Computed values

With optPBE-vdW, we obtain for a MgScNi(10-10) slab (P-62m) (6.1 Å thick layer) an E_surf of 1.30 J/m^2. With HSE06, we obtain for the (101) surface of MgTi (P4/nmm) (13.7 Å film) (remark: doubtful: it includes the strain energy of another functional's geometry) an E_surf of 1.43 J/m^2. With HSEsol, we obtain for the (110) surface of BaSr3Zn2 (C2/m) (4.3 Å film) (remark: doubtful: it includes the strain energy of another functional's geometry) an E_surf of 0.48 J/m^2. Calculations on a HfTa2N(100) slab (P4/nmm) (9.8 Å thick layer) with SOGGA (remark: doubtful: it includes the strain energy of another functional's geometry) yield an E_surf of 2.83 J/m^2. With LAK, we obtain for the (100) facet of Li2CN2 (dilithium cyanamide) (I4/mmm) (5.5 Å thick layer) (remark: doubtful: it includes the strain energy of another functional's geometry) an E_surf of 0.48 J/m^2. With vdW-DF, we obtain for a La2Ir(10-10) slab (P-3m1) (3.6 Å thick layer) an E_surf of 1.16 J/m^2. With PBEsol, we obtain for a GdTiO3(001) slab (Pnma) (10.7 Å thick layer) an E_surf of 1.36 J/m^2. With optB88-vdW, we obtain for a NiHfAs2(001) slab (Pnma) (6.5 Å thick layer) (remark: doubtful: it includes the strain energy of another functional's geometry) an E_surf of 1.34 J/m^2.